Calculations on Ba<sub>3</sub>MoN<sub>4</sub> [Pbca] with DFT-HSE06 yield a computed least direct gap of 2.80 eV.
Calculations on BaIr<sub>2</sub>In<sub>3</sub> [Cmcm] with r2SCAN+rVV10 yield a net magnetic moment of 0.00 μB/atom.
Calculations on the (10-2) surface of TlBiP2S6 [P21] with r2SCAN+rVV10 yield a surface energy of 0.29 J/m2.
With DFT-r2SCAN, we obtain for Mn6Fe7 [R-3m] a density of 7.17 g/cm³, an energy above competing phases of 35 meV/atom, a cohesive energy of 3.97 eV/atom and a states at Fermi level of 0.52 per eV per atom.
Calculations on the (11-22) face of Mn<sub>5</sub>Ge<sub>3</sub> [P6<sub>3</sub>/mcm] with DFT-r2SCAN yield a surface energy of 1.20 J/m2.
Calculations on Hf<sub>4</sub>CoAg [F-43m] with DFT-r2SCAN yield a shear modulus of 46 GPa and a Young's modulus of 124 GPa.
With DFT-r2SCAN, we obtain for the (100) surface of LaPd2Al2 [P4/nmm] a work function of 3.88 eV.
With DFT-r2SCAN, we obtain for Li<sub>2</sub>WO<sub>4</sub>(IV) a formation energy of -2.42 eV/atom. As measured, Li2WO4 (trigonal, R-3) has a formation enthalpy of -1604 kJ/mol.